First-principles data

Se_i (intralayer) in free-standing monolayer 2H-WSe₂ by rev-vdW-DF2 (remark: the same atoms are lower as another defect; such values missed their lab check) -> transition level above valence band (+2/+1) -0.38 eV, transition level below conduction band (+2/+1) 1.98 eV, transition level relative to the vacuum level (+2/+1) -5.69 eV, transition level above valence band (+1/0) 0.47 eV, transition level below conduction band (+1/0) 1.13 eV, transition level relative to the vacuum level (+1/0) -4.84 eV
InAl7N8 (space group Cm), Be on In's site, an ordered alloy by DD-RSH-CAM (remark: a lower state may be missing; this method missed its lab check) -> transition level above valence band (+3/0) 0.54 eV, transition level below conduction band (+3/0) 4.69 eV, transition level above valence band (0/-1) 1.72 eV, transition level below conduction band (0/-1) 3.51 eV
HfZrO4 (space group Cmmm), interstitial Ta by r2SCAN with HSE06 band edges (remark: a lower state may be missing; spin-orbit coupling matters here, and is left out; less sure for a partly filled d or f shell; the carriers may be the host's own; a charge may not be stable; the host's gap may be too narrow) -> transition level above valence band (-1/-2) 4.87 eV, transition level below conduction band (-1/-2) 0.43 eV, transition level above valence band (-2/-3) 5.00 eV, transition level below conduction band (-2/-3) 0.30 eV
red copper oxide (space group Pn3̄m), point defect Feᵢ by DFT-HSE06 (remark: a lower state may be missing; spin-orbit coupling matters here, and is left out; less sure for a partly filled d or f shell; the guest may have taken a host atom's site; this method missed its lab check) -> transition level above valence band (+2/+1) 0.53 eV, transition level below conduction band (+2/+1) 1.50 eV
bixbyite In2O3 (space group Ia-3), Rh on In's site, on the 8a site with 6 O neighbours at a mean 2.18 Å by DFT-HSE06 (remark: less sure for a partly filled d or f shell; the host's gap may be too narrow) -> transition level above valence band (+2/+1) 0.51 eV, transition level below conduction band (+2/+1) 2.10 eV, transition level above valence band (+1/0) 1.39 eV, transition level below conduction band (+1/0) 1.22 eV
GeSi₃ (space group P4̄m2), point defect Ba_Ge, alloy with ordered site occupancies by DD-RSH-CAM (remark: this method missed its lab check) -> transition level above valence band (0/-1) 0.53 eV, transition level below conduction band (0/-1) 0.36 eV
Ti-adatom defect on free-standing monolayer PdSe₂ in the pentagonal phase by dielectric-dependent range-separated hybrid r2SCAN (remark: an unsure charge correction; such values missed their lab check) -> transition level above valence band (-1/-2) 2.88 eV, transition level below conduction band (-1/-2) -0.08 eV, transition level relative to the vacuum level (-1/-2) -3.42 eV
Zn2SnO4 (space group P4122), Ga on Zn's site, on the 4a site with 6 O neighbours at a mean 2.13 Å by DD-RSH-CAM + a hydrogenic model with r2SCAN's band mass (remark: the host's gap may be too wide; this method missed its lab check) -> transition level above valence band (+1/0) 4.75 eV, transition level below conduction band (+1/0) 0.03 eV
MgAl2O4 spinel (space group Fd-3m), Cu on Mg's site by DFT-HSE06 (remark: less sure for a partly filled d or f shell; the host's gap may be too narrow; this method missed its lab check) -> transition level above valence band (+1/0) 0.96 eV, transition level below conduction band (+1/0) 6.22 eV, transition level above valence band (0/-1) 4.11 eV, transition level below conduction band (0/-1) 3.07 eV
cubic dysprosium sesquioxide, point defect Taᵢ by DFT-HSE06 (remark: a lower state may be missing; spin-orbit coupling matters here, and is left out; less sure for a partly filled d or f shell; a charge may not be stable; the host's gap may be too narrow; this method missed its lab check) -> transition level above valence band (+4/+3) 3.01 eV, transition level below conduction band (+4/+3) 2.46 eV, transition level above valence band (+3/+2) 3.15 eV, transition level below conduction band (+3/+2) 2.32 eV
cubic boron monoarsenide, nearest-neighbor As_B–Hᵢ pair, lowest-energy structure taken separately for each charge by DD-r2SCAN (remark: not checked against measurements) -> transition level above valence band (0/-1) 1.66 eV, pressure coefficient of the transition level's height above the valence band (0/-1) 1 meV/GPa, pressure coefficient of the transition level's depth below the conduction band (0/-1) -8 meV/GPa
diamond cubic elemental silicon (space group Fd3̄m), point defect Gd_Si by r2SCAN with HSE06 band edges (remark: not converged with the cell's size; a charge may not be stable; this method missed its lab check; 4f levels left out) -> transition level above valence band (+1/0) 0.52 eV, transition level below conduction band (+1/0) 0.62 eV, transition level above valence band (0/-1) 0.72 eV, transition level below conduction band (0/-1) 0.42 eV
alpha-Ga2O3 (space group R-3c), S on O's site by G₀W₀@r2SCAN + r2SCAN relaxation energies (remark: an unsure finite-size correction; the host's gap may be too narrow; not converged with the cell's size; not checked against measurements) -> transition level above valence band (+6/+5) 1.44 eV
wurtzite gallium mononitride (space group P6₃mc), point defect Sb_N, total magnetic moment 2 μB for q = +2 and 1 μB for q = +1 by DFT-HSE06 (remark: the spin is unsure) -> transition level above valence band (+2/+1) 0.54 eV, transition level below conduction band (+2/+1) 2.67 eV
hexagonal lanthanum sesquioxide, vanadium-for-lanthanum substitution by DD-RSH-CAM (remark: less sure for a partly filled d or f shell; r2SCAN misplaces the host's 4f levels; the host's gap may be too wide; this method missed its lab check) -> transition level above valence band (+2/+1) 2.64 eV, transition level below conduction band (+2/+1) 3.64 eV, transition level above valence band (+1/0) 3.30 eV, transition level below conduction band (+1/0) 2.98 eV, transition level above valence band (0/-1) 4.93 eV, transition level below conduction band (0/-1) 1.35 eV
amorphous AlN with one added Ru atom, mean over the most stable site of each cell by DD-PBE0 on r2SCAN geometries (remark: not checked against measurements; a learned potential made the glass) -> transition level above valence band (+2/+1) 1.43 eV, transition level above valence band (+1/0) 1.90 eV, transition level above valence band (0/-1) 2.70 eV